Simulation summary

[r2SCAN meta-GGA] tetragonal N2PaSbTh (No. 107): electron mass m* in the basal (ab) plane = 0.68 m₀, electron effective mass along [001] = 0.93 m₀